First-principles data

| crystal | symmetry | case | functional | remark | mean electron mass [electron masses] |
|---|---|---|---|---|---|
| BiGaTeO6 | P312 | - | r²SCAN | - | 0.50 |
| AsSeCl | No. 11 | - | r2SCAN+D3(BJ) | - | 0.58 |
| MgZn2HgSTe3 | Amm2 | - | PBEsol+D3 | doubtful: the gap is so narrow that the bands may be inverted | 0.05 |
| In8Te2Se3S3 | No. 8 | nanosheet, 1 layer | r2SCAN+D3(BJ)-ATM | - | 0.22 |
| Be2ZnCdSTe3 | No. 5 | - | HLE16 | - | 0.24 |
| Rb2K2LiAgAs2 | P-1 | - | vdW-DF | - | 0.25 |
| CsKS | No. 129 | - | HSEsol | - | 0.31 |
| Pb7S2Se2Te3 | P-1 | - | r²SCAN | doubtful | 0.17 |
| KAs2 | C2/m | - | r2SCAN+D3(BJ)-ATM | - | 0.19 |
| Fr2As3 | No. 69 | - | HSE06 | - | 0.43 |
| Rb2ZrBr5Cl | No. 107 | - | r²SCAN | doubtful | 1.64 |
| FrAgSnF6 | No. 149 | - | HSE06 | - | 0.59 |
| GaAl4PSb4 | No. 44 | - | WC | - | 0.10 |
| Li6AsPS2Se6 | No. 8 | - | LAK | - | 1.11 |
| Te2Se | No. 160 | nanosheet, 1 layer | r2SCAN+D4 | - | 0.11 |
| MgPb3S4 | No. 166 | - | LDA | - | 0.26 |
| CdHg2SeTe2 | C2 | - | r²SCAN | - | 0.35 |
| BeZnMg6S8 | No. 38 | - | HSE06 | - | 0.26 |
| ScSbS3 | No. 11 | - | EV93 | - | 0.85 |
| InAlS3 | Cmc21 | - | rVV10 | - | 0.24 |
| Ag2Al2TeSe3 | No. 42 | - | PBEsol | - | 0.10 |
| CsK2I2Br | Cmmm | - | HSEsol | - | 0.36 |
| BiSbSe3 | No. 31 | nanosheet, 2 layers | HSEsol | - | 0.18 |
| Ba2PbSrO4 | No. 65 | - | LDA | - | 0.57 |
| SrLiBiTe3 | No. 11 | - | WC | - | 0.19 |
| Ba3LaY3O9 | No. 146 | - | mBEEF | - | 0.55 |
| SnZrO3 | No. 148 | nanosheet, 2 layers | r²SCAN | doubtful | 3.37 |
| MgLu2TiO6 | No. 14 | - | SOGGA | - | 1.68 |
| Li2TlCl3 | No. 115 | - | mBEEF | - | 1.06 |
| Lu2SiGeO7 | No. 8 | - | TPSS | - | 0.39 |
| TaVSe5 | No. 31 | - | r2SCAN+D3(BJ) | - | 0.97 |
| InScAl2O6 | No. 8 | - | mBJ | - | 0.62 |